| Formula | Symmetry | Case | Theory | Closest N-Co contact [angstrom] | Distance from N to the nearest ideal Co lattice site [angstrom] |
|---|---|---|---|---|---|
| Co | Fm-3m | interstitial N, ferromagnetic, most stable site, N next to 6 Co | RPBE | 1.87 | 1.78 |